First-principles data

Crystal  Space group  Case  Functional  Remark  Result  experimental value
Pb2V3O9 (lead vanadium oxide)  Cc  -  derived from displacements and Berry phases for the dielectric response (r²SCAN+U)  -  frequency of the softest polar mode 2 cm^-1  -
chalcopyrite MgSnAs2  I-42d  temperature: 300  GGA-PBEsol  -  κL in the highest-conductivity direction (BTE, PBEsol, 300 K) 9.29 W/mK; average lattice thermal conductivity of the isotopically pure crystal at room temperature (BTE, PBEsol) 8.96 W/mK; four-phonon scattering fraction for heat-carrying phonons at room temperature (BTE, PBEsol) 13.4 %; mean free path at which the normalised cumulative κph reaches 0.5 at room temperature in PBEsol BTE calculations 212.0 nm; a-axis lattice thermal conductivity at room temperature (BTE, PBEsol) 8.60 W/mK; κL along b at room temperature (BTE, PBEsol) 8.60 W/mK  -
Y4Ni3Ge  Pmm2  -  r²SCAN  -  spin polarization P of the electric current (P < 0 for minority spin) 0.00 %; ħω_p (minimum over directions) 1.70 eV; intraband plasma frequency maximised over crystal directions 3.45 eV; ρ0λ 20.4 10⁻¹⁶ Ω m²; ρ0λ along the optimal transport axis 15.5 10⁻¹⁶ Ω m²; resistivity–mean free path product along the least favorable axis 51.2 10⁻¹⁶ Ω m²  -
SnP2S6  R3  -  vdW-DF-cx  -  D_calc 3.10 g/cm3; decomposition energy ΔEd (compound minus competing phases) -20 meV/atom  -
Au2(SeO3)2(SeO4)  Cmc2_1  -  r²SCAN  -  ε∞ (r2SCAN) 4.35  -
MgAl2Se4 (magnesium aluminum selenide)  R-3m  -  r²SCAN+rVV10  -  splitting between the lowest and next conduction bands at the conduction band minimum 0.53 eV; minimum splitting between the top two valence bands near the VBM 0.00 eV; hole effective mass in the lightest direction 1.46 m_e; absolute VBM offset between spin channels 0.00 eV; VB1–VB2 splitting at the VBM 0.00 eV  -
MgHg2Te3 (magnesium mercury telluride)  Cc  (13-3) slab  r²SCAN+rVV10  -  surface energy γ 0.33 J m-2  -
Al5Sb3Te3  Cm  -  r²SCAN  -  electronic contribution to the dielectric constant 8.82; lowest Γ-point optical vibrational wavenumber 50 cm^-1; maximum phonon frequency ω_max at Γ (with NAC) 353 cm^-1; mean wavenumber of the polar vibrational modes 225 cm^-1  -
Tm-Co-In compound Tm2CoIn8  P4/mmm  -  r²SCAN  -  enthalpy of formation -0.35 eV atom⁻¹  -
Mg2Zn3SeS4  I-4m2  -  Boltzmann equation in r²SCAN  -  κph anisotropy ratio (max/min, 300 K, r2SCAN-BTE) 1.79; lattice thermal conductivity along the least conductive direction at room temperature (BTE, r2SCAN) 8.68 W/mK; mean relative phonon linewidth at room temperature (r2SCAN) 1.3 %; r2SCAN BTE lattice thermal conductivity at room temperature, averaged over x, y and z 13.28 W/mK  -
Tb(SH)S  P21/m  -  r²SCAN+rVV10  4f moments left out  total magnetic moment per atom 0.00 μB/atom  -
Sc2Cu5Ga3  R-3m  spin-orbit: if heavy  linear response in r²SCAN  -  electron-phonon interaction constant λ 0.43  -
Hg2Ge2AsP3  C2  -  the Bethe-Salpeter equation for an X-ray absorption spectrum (on r²SCAN's bands)  at one of P's 2 sites  BSE absorption cross-section at the first P K-edge peak 0.35 Mb  -
Li3Mn3Ti2O10 (lithium manganese titanium oxide)  P-1  -  r²SCAN+U  -  maximum atomic magnetic moment μ_max 3.36 μB; magnetic polarization J 0.00 T; energy of the lowest non-ferromagnetic order relative to the ferromagnetic state -13 meV per magnetic atom  -
Ba4In2O7 (barium indium oxide)  P2_1/c  (100) slab  r²SCAN  -  surface energy γ 0.54 J m-2  -
1T-molybdenum disulfide  P-3m1  -  r²SCAN+rVV10  -  D_calc 4.96 g/cm3; decomposition energy ΔEd (compound minus competing phases) 293 meV/atom; cohesive energy per atom 4.75 eV atom⁻¹; N(EF) 0.36 per eV per atom  MoS2 (P63/mmc): cohesive energy 5.13 eV per atom (heats of formation); MoS2 (molybdenite, P63/mmc): density 4.92 g/cm³
MgHgZn2Se4  I-4  -  r²SCAN  -  enthalpy of formation -0.85 eV atom⁻¹  -
CdBeS2  Pna21  -  r²SCAN  -  compression modulus 76 GPa  -
SrTi5O11 (strontium titanium oxide)  P2_1/c  -  r²SCANh  -  static dielectric constant ε0 43.5  -
TlAs  F-43m  -  r²SCAN  -  compression modulus 46 GPa  -
Ag2TeSe2  C2/m  -  Meep, on r²SCAN+rVV10  -  WGP ER (λ = 365 nm) 23.2 dB; wire grid polarizer transmission (365 nm) 65 %  -
K2Zn5As4 (potassium zinc arsenide)  Cmcm  (010) slab  r²SCAN+rVV10  -  surface energy γ 0.64 J m-2  -
lithium cyanamide  I4/mmm  -  r²SCAN  -  highest principal lattice thermal conductivity (LTC) at room temperature from an r2SCAN phonon BTE calculation 16.01 W/mK  -
SrLa2O4 (strontium lanthanum oxide)  Fd-3m  -  Meep, on r²SCAN with the gap of HSE06  -  WGP ER (λ = 193 nm) 17.7 dB; wire grid polarizer transmission (193 nm) 35 %  -
Mg2BiN (magnesium bismuth nitride)  R-3m  -  r²SCAN  -  enthalpy of formation -0.62 eV atom⁻¹  -
HgCd4Te5 (mercury cadmium telluride)  R3m  -  r²SCAN+rVV10  -  r2SCAN-BTE κl ∥ a at room temperature 1.46 W/mK; BTE-calculated b-direction phonon thermal conductivity κph at room temperature in r2SCAN 1.46 W/mK; phonon thermal conductivity along the c axis at room temperature from r2SCAN Boltzmann transport calculations 0.99 W/mK; phonon mean free path at 50% cumulative lattice thermal conductivity at room temperature (BTE, r2SCAN) 22.1 nm; Tr(κL)/3 of the isotopically pure material at room temperature (BTE, r2SCAN functional) 1.31 W/mK; four-phonon scattering fraction for heat-carrying modes at room temperature from the Boltzmann transport equation with r2SCAN 39.1 %  -
pyrite-type NiAs2  Pa-3  -  r²SCAN  -  D_calc 7.29 g/cm3; decomposition energy ΔEd (compound minus competing phases) 18 meV/atom; cohesive energy per atom 3.73 eV atom⁻¹; N(EF) 0.22 per eV per atom  density 7.24 g/cm³ (pyrite, 298 K)
NaCd2  P6/mmm  -  GGA-PBEsol  -  compression modulus 33 GPa  -
CaIn2P2 (calcium indium phosphide)  P6_3/mmc  -  HSE  -  computed minimum vertical gap between the valence and conduction bands 1.26 eV  -
CuZn2GaTe4 (copper zinc gallium telluride)  I-42m  -  a photodiode's simulation (drift-diffusion, with HSE06's gap and carriers and r²SCAN's spectrum)  -  η × f_3dB 0.00 GHz; quantum efficiency under 980 nm illumination 0.00 %  -
Ti-V-Mn compound Ti4V3Mn5  Amm2  -  r²SCAN  -  maximum atomic magnetic moment μ_max 2.53 μB; magnetic polarization J 0.28 T; Fermi-level spin polarization magnitude 2 %  -
HfTa2C3 (hafnium tantalum carbide)  Immm  -  Eliashberg theory (on r²SCAN's linear response, with PBEsol's spin-orbit correction)  -  γ (r2SCAN, with SOC correction if any) 6.21 mJ/(mol K²); anisotropic Eliashberg Tc (r2SCAN, with any spin-orbit correction) 5.7 K; electron-phonon interaction constant λ 0.68; superconducting Tc within the isotropic approximation to Eliashberg theory 5.6 K; superconducting gap variation across the Fermi surface (r2SCAN, SOC-corrected where applicable) 28 %; defect-free London length λL calculated with r2SCAN, including the spin-orbit correction if any 38 nm  -